Computed values

ZrAuAl2 [P4/mmm], Pd substituting for Au, 1 in 8; GGA-PBEsol; energy of substitution: -0.24 eV
Pt2CuAl [No. 139], Sn_Al center, 1 in 8; r²SCAN+D3(BJ)+SOC (remark: doubtful: it includes the strain energy of another functional's geometry); energy of substitution: 1.72 eV
orthorhombic LaTaO4, Ba_La center, 1 in 4; LDA (remark: doubtful: it includes the strain energy of another functional's geometry); energy of substitution: 3.91 eV
Y2ScZn [No. 99], Ca_Y center (next to 1 Sc, 8 Y and 4 Zn), 1 in 16; GGA-PBEsol; energy of substitution: 0.30 eV
PtAuAgZn [P4mm], Mn substituting for Pt, 1 in 8; r²SCAN; energy of substitution: 0.23 eV
MgHgS2 [No. 1], Zn_Mg center (site 1 of 2), 1 in 8; r²SCAN-L (remark: doubtful: it includes the strain energy of another functional's geometry); energy of substitution: 1.35 eV
2H-AgNiO2 [P63/mmc], Mg substituting for Ag, 1 in 8; HSE (remark: doubtful: it includes the strain energy of another functional's geometry); energy of substitution: -3.52 eV
In7P4As2Sb [No. 44], Cd_In center (site 6 of 7), 1 in 14; GGA-PBEsol; energy of substitution: 0.71 eV
Ba2MgBiO6 [No. 225], Cd_Mg center, 1 in 4; MACE-MPA-0 (machine-learned potential); energy of substitution: 3.49 eV
Bi2Sb2Se3Te3, As_Se center (3-fold site) in a sheet, 1 in 6; r²SCAN; energy of substitution: 1.25 eV
Ru2Al3 [No. 139], Cr_Al center (next to 6 Al and 8 Ru), 1 in 15; rev-vdW-DF2 (remark: doubtful: it includes the strain energy of another functional's geometry); energy of substitution: 1.71 eV
Ti2MnFePt2Ga2 [No. 115], Cu_Mn center, 1 in 4; GGA-PBEsol; energy of substitution: 0.06 eV
Cu4ZnAl [C2/m], Ga substituting for Zn, 1 in 6; GGA-PBEsol; energy of substitution: -0.09 eV
Ga2Se2Te [No. 109], As_Te center, 1 in 6; HSE; energy of substitution: 1.33 eV
Be3Zn3SeTe5 [No. 156], Sb_Te center (site 5 of 5), 1 in 15; GGA-PBEsol; energy of substitution: 1.22 eV
Ti3Pt [No. 223], Ni_Pt center, 1 in 8; GGA-PBEsol; energy of substitution: 1.93 eV
Ta2CN [Cmc21], B substituting for N, 1 in 8; r²SCAN; energy of substitution: 3.69 eV
Al3NPAs [No. 1], C_P center (site 2 of 2), 1 in 8; HSE (remark: doubtful: the cell isn't fully relaxed); energy of substitution: 1.66 eV
Pb7S3Se3Te [No. 8], Sn_Pb center (site 2 of 7), 1 in 21; r²SCAN; energy of substitution: 0.59 eV
Hf6PdAs2 [No. 157], Zr_Hf center (4-fold site), 1 in 18; SOGGA; energy of substitution: 0.00 eV
Au7Ag5 [C2/m], Pt substituting for Ag (next to 5 Ag and 7 Au), 1 in 15; LDA (remark: doubtful: it includes the strain energy of another functional's geometry); energy of substitution: 0.14 eV
AgAl5 [No. 123], Cd_Al center (site 1 of 3), 1 in 20; GGA-PBEsol (remark: doubtful); energy of substitution: 0.59 eV
chalcopyrite MgSiP2 [I-42d], In substituting for Mg, 1 in 10; r²SCAN+D3(BJ)-ATM; energy of substitution: 1.89 eV
SnHgS2 [P3m1], Br substituting for S (site 1 of 2), 1 in 18; optB86b-vdW (remark: doubtful: it includes the strain energy of another functional's geometry); energy of substitution: -0.04 eV
ScAgCuAl [No. 216], Pb_Al center, 1 in 8; PET-MAD-S 1.6 (machine-learned potential); energy of substitution: 0.61 eV
CaAl2Si2 [P63/mmc], As substituting for Si, 1 in 12; GGA-PBEsol; energy of substitution: -0.89 eV
LaYIrZn [No. 216], Lu_La center, 1 in 8; GGA-PBEsol; energy of substitution: -0.55 eV
Ga5AlSb6 [Pmm2], Sn substituting for Ga (site 2 of 3), 1 in 10; mBEEF (remark: doubtful: it includes the strain energy of another functional's geometry); energy of substitution: 0.94 eV
Ti5Te4 [No. 87], Pt_Ti center (12-fold site), 1 in 15; SOGGA (remark: doubtful: it includes the strain energy of another functional's geometry); energy of substitution: 0.15 eV
InGa4AlP6 [No. 25], Si_Ga center (site 2 of 4), 1 in 8; r²SCAN; energy of substitution: 1.63 eV
Sc4GeTe3 [No. 65], As_Ge center, 1 in 4; MACE-MPA-0 (machine-learned potential); energy of substitution: -0.90 eV
kotulskite (PdTe) [No. 194], Nb_Pd center, 1 in 16; HSE (remark: doubtful: it includes the strain energy of another functional's geometry); energy of substitution: 0.71 eV